First-principles data

Formula	Symmetry	Method	Result
Rb2FeIO6	Fm-3m	r2SCAN+rVV10	average volume per atom 12.6 Å³/atom
Fe2OCl4	C2/m	r2SCAN meta-GGA	highest magnetic moment on any atom 3.44 μB; Js 0.00 T; energy gain of the FM state over the most stable alternative spin configuration -264 meV per magnetic atom
Ra2WMoO6	I4/mmm	r2SCAN+U	elastic shear modulus 93 GPa; elastic modulus (E) 234 GPa
Be2AlCN	Pnma	r2SCAN meta-GGA	bulk elastic modulus 192 GPa